With DFT-LDA, we obtain for anatase TiO2 ((100) film at -3% biaxial strain, space group Imma) (remark: not checked against measurements; its symmetry isn't settled) a strain energy relative to the stress-free cell of 67.7 meV per formula unit and a mean in-plane stress (positive if tensile) of -11.9 GPa.
Calculations on rutile TiO2 ((001) film clamped to the lattice of WO2, space group I-4) with GGA-PBEsol (remark: not checked against measurements) yield a strain energy relative to the stress-free cell of 168.2 meV per formula unit, a mean in-plane stress (positive if tensile) of 8.6 GPa and an imposed biaxial strain (positive if tensile) of 6.46 %.
Calculations on RP Ca2TiO4 (P42/ncm film in (001) orientation, strained +2% along both in-plane directions) with DFT-LDA (remark: not checked against measurements) yield a strain energy relative to the stress-free cell of 26.8 meV per formula unit and a mean in-plane stress (positive if tensile) of 2.4 GPa.
Calculations on perovskite BaSnO3 ((110) film at -2% biaxial strain, space group Imma) with GGA-PBEsol (remark: not checked against measurements; functionals give different space groups) yield a strain energy relative to the stress-free cell of 51.1 meV per formula unit and a mean in-plane stress (positive if tensile) of -6.1 GPa.
With GGA-PBEsol, we obtain for Ruddlesden-Popper Ca3Hf2O7 ((001) film at +2% biaxial strain, space group Cmc21) (remark: not checked against measurements) a strain energy relative to the stress-free cell of 133.3 meV per formula unit and a mean in-plane stress (positive if tensile) of 5.4 GPa.
With DFT-LDA, we obtain for the 4-formula-unit SrTiO3 perovskite supercell with 1 Zr substituted for Ti ((001) film coherently strained to SrRuO3, space group P1) (remark: not checked against measurements; functionals give different space groups; for one orientation of the dopants) a strain energy relative to the stress-free cell of 2.2 meV per formula unit, a mean in-plane stress (positive if tensile) of -1.3 GPa and an imposed biaxial strain (positive if tensile) of -1.12 %.
With GGA-PBEsol, we obtain for perovskite SrTiO3 with 1 La for Sr and 1 Al for Ti in 4 formula units (lowest arrangement found, (110) film at 0% biaxial strain, space group P1) (remark: not checked against measurements; for one orientation of the dopants) a strain energy relative to the stress-free cell of 1.9 meV per formula unit and a mean in-plane stress (positive if tensile) of -0.7 GPa.
With GGA-PBEsol, we obtain for CaZrO3 with the perovskite structure (biaxially strained (110) film, ε = +2%, Pnma structure) (remark: not checked against measurements) a strain energy relative to the stress-free cell of 22.7 meV per formula unit and a mean in-plane stress (positive if tensile) of 3.3 GPa.
With r2SCAN+rVV10, we obtain for rock-salt-structured MgO with Mg-site Be substitution (1 in 16 f.u.) (film of Cm symmetry, (111) orientation, epitaxially clamped to VN) (remark: not checked against measurements) a strain energy relative to the stress-free cell of 13.8 meV per formula unit, a mean in-plane stress (positive if tensile) of -7.4 GPa and an imposed biaxial strain (positive if tensile) of -1.91 %.
With GGA-PBEsol, we obtain for TiO2 in its rutile form ((111) film coherently strained to RhO2, space group C2/m) (remark: not checked against measurements; its symmetry isn't settled) a strain energy relative to the stress-free cell of 27.9 meV per formula unit, a mean in-plane stress (positive if tensile) of -5.1 GPa, a strain imposed on the film's plane through the basal lattice constant (positive if tensile) of -2.74 % and a strain imposed on the film's plane through lattice constant c (positive if tensile) of 4.78 %.
With DFT-LDA, we obtain for SrHfO3 with the perovskite structure (P21/m film in (001) orientation, strained -1% along both in-plane directions) (remark: not checked against measurements) a strain energy relative to the stress-free cell of 13.6 meV per formula unit and a mean in-plane stress (positive if tensile) of -3.5 GPa.
With GGA-PBEsol, we obtain for MgO with the sodium chloride structure (R-3m film in (111) orientation, strained -1% along both in-plane directions) (remark: not checked against measurements) a strain energy relative to the stress-free cell of 4.7 meV per formula unit and a mean in-plane stress (positive if tensile) of -4.1 GPa.
With r2SCAN+rVV10, we obtain for CaHfO3 with the perovskite structure (P21/m film in (001) orientation, strained -1% along both in-plane directions) (remark: not checked against measurements) a strain energy relative to the stress-free cell of 14.1 meV per formula unit and a mean in-plane stress (positive if tensile) of -3.6 GPa.
Calculations on LaScO3 with the perovskite structure (biaxially strained (110) film, ε = +2%, Pnma structure) with DFT-LDA (remark: not checked against measurements) yield a strain energy relative to the stress-free cell of 29.8 meV per formula unit and a mean in-plane stress (positive if tensile) of 4.1 GPa.
With DFT-LDA, we obtain for RP Ca2ZrO4 ((001) thin film, -2% biaxial epitaxial strain, Pbca symmetry) (remark: not checked against measurements) a strain energy relative to the stress-free cell of 69.5 meV per formula unit and a mean in-plane stress (positive if tensile) of -4.7 GPa.
With DFT-LDA, we obtain for rock-salt MgO with 2 Be for Mg in 16 formula units (one quasi-random cell, (111) film at -1% biaxial strain, space group P1) (remark: not checked against measurements) a strain energy relative to the stress-free cell of 4.1 meV per formula unit and a mean in-plane stress (positive if tensile) of -3.8 GPa.
With DFT-LDA, we obtain for CaTiO3 with the perovskite structure (biaxially strained (110) film, ε = -2%, Pnma structure) (remark: not checked against measurements) a strain energy relative to the stress-free cell of 26.8 meV per formula unit and a mean in-plane stress (positive if tensile) of -5.6 GPa.
Calculations on an anatase cell of 8 TiO2 units with 1 of its titanium atoms replaced by zirconium (Cm phase under -2% (101) epitaxial strain) with GGA-PBEsol (remark: not checked against measurements) yield a strain energy relative to the stress-free cell of 21.6 meV per formula unit and a mean in-plane stress (positive if tensile) of -4.7 GPa.
With DFT-LDA, we obtain for an anatase TiO2 supercell of 8 formula units with 2 Ti replaced by Al and 1 O vacancy (lowest arrangement found, (001) film at +2% biaxial strain, space group P-1) (remark: not checked against measurements) a strain energy relative to the stress-free cell of 13.0 meV per formula unit and a mean in-plane stress (positive if tensile) of 2.8 GPa.
With r2SCAN+rVV10, we obtain for rutile TiO2 with 1 Al for Ti and 1 Ta for Ti in 8 formula units (lowest arrangement found, (110) film clamped to the lattice of IrO2, space group Cm) (remark: not checked against measurements; for one orientation of the dopants) a strain energy relative to the stress-free cell of 147.4 meV per formula unit, a mean in-plane stress (positive if tensile) of 9.8 GPa, a strain imposed on the film's plane through the basal lattice constant (positive if tensile) of -2.33 % and a strain imposed on the film's plane through lattice constant c (positive if tensile) of 6.89 %.
Calculations on LaAlO3 with the perovskite structure (C2/m film in (111) orientation, strained -2% along both in-plane directions) with GGA-PBEsol (remark: not checked against measurements) yield a strain energy relative to the stress-free cell of 59.0 meV per formula unit and a mean in-plane stress (positive if tensile) of -9.4 GPa.
Calculations on the 4-formula-unit SrTiO3 perovskite supercell with 1 Zr substituted for Ti (epitaxial (001) film, -2% in-plane biaxial strain, P4 symmetry) with GGA-PBEsol (remark: not checked against measurements; for one orientation of the dopants) yield a strain energy relative to the stress-free cell of 19.4 meV per formula unit and a mean in-plane stress (positive if tensile) of -3.9 GPa.
Calculations on the 8-formula-unit SrTiO3 perovskite supercell with 4 Ba substituted for Sr (one quasi-random cell, (001) film at -3% biaxial strain, space group P42mc) with DFT-LDA (remark: not checked against measurements; for one orientation of the dopants) yield a strain energy relative to the stress-free cell of 103.1 meV per formula unit and a mean in-plane stress (positive if tensile) of -9.5 GPa.
With r2SCAN+rVV10, we obtain for Al-doped rutile TiO2 with 2 Al replacing Ti and 1 O vacancy per 16 formula units (lowest-energy arrangement considered, (101) film with in-plane lattice parameters fixed to those of MoO2, SG P1) (remark: not checked against measurements; the rutile cell can't hold a distortion that may lower it; for one orientation of the dopants) a strain energy relative to the stress-free cell of 112.5 meV per formula unit, a mean in-plane stress (positive if tensile) of 11.2 GPa, a strain imposed on the film's plane through the basal lattice constant (positive if tensile) of 6.13 % and a strain imposed on the film's plane through lattice constant c (positive if tensile) of -5.44 %.
With GGA-PBEsol, we obtain for RP Sr2TiO4 (I4/mmm film in (001) orientation, strained -1% along both in-plane directions) (remark: not checked against measurements) a strain energy relative to the stress-free cell of 16.7 meV per formula unit and a mean in-plane stress (positive if tensile) of -2.9 GPa.
With GGA-PBEsol, we obtain for the 8-formula-unit SrTiO3 perovskite supercell with 4 Ca substituted for Sr (one quasi-random cell, (001) film clamped to the lattice of LaNiO3, space group Pm) (remark: not checked against measurements; the perovskite cell's tilts and polarity may come from its cation order; for one orientation of the dopants) a strain energy relative to the stress-free cell of 33.7 meV per formula unit.
With DFT-LDA, we obtain for perovskite SrTiO3 with 3 Ba for Sr in 4 formula units (lowest arrangement found, (111) film at 0% biaxial strain, space group Pm) (remark: not checked against measurements; for one orientation of the dopants) a strain energy relative to the stress-free cell of -0.2 meV per formula unit and a mean in-plane stress (positive if tensile) of 0.0 GPa.
Calculations on TiO2 in its rutile form ((101) film clamped to the lattice of SnO2, space group Pc) with GGA-PBEsol (remark: not checked against measurements) yield a strain energy relative to the stress-free cell of 115.3 meV per formula unit, a mean in-plane stress (positive if tensile) of 10.2 GPa, a strain imposed on the film's plane through the basal lattice constant (positive if tensile) of 3.83 % and a strain imposed on the film's plane through lattice constant c (positive if tensile) of 9.26 %.
Calculations on SrTiO3 with the perovskite structure ((111) film coherently strained to SrVO3, space group P-1) with GGA-PBEsol (remark: not checked against measurements) yield a strain energy relative to the stress-free cell of 54.8 meV per formula unit, a mean in-plane stress (positive if tensile) of -7.6 GPa and an imposed biaxial strain (positive if tensile) of -2.11 %.
With GGA-PBEsol, we obtain for perovskite BaZrO3 ((001) film at -3% biaxial strain, space group I4/mcm) (remark: not checked against measurements) a strain energy relative to the stress-free cell of 115.0 meV per formula unit and a mean in-plane stress (positive if tensile) of -9.1 GPa.
With DFT-LDA, we obtain for rutile-phase TiO2 with 1 substitutional Hf on the Ti sublattice per 8-formula-unit supercell ((110) film coherently strained to RuO2, space group P1) (remark: not checked against measurements; for one orientation of the dopants) a strain energy relative to the stress-free cell of 80.2 meV per formula unit, a mean in-plane stress (positive if tensile) of 1.0 GPa, a strain imposed on the film's plane through the basal lattice constant (positive if tensile) of -3.41 % and a strain imposed on the film's plane through lattice constant c (positive if tensile) of 4.12 %.
Calculations on RP Ca3Ti2O7 ((001) film at -2% biaxial strain, space group Cmc21) with DFT-LDA (remark: not checked against measurements) yield a strain energy relative to the stress-free cell of 85.0 meV per formula unit and a mean in-plane stress (positive if tensile) of -4.6 GPa.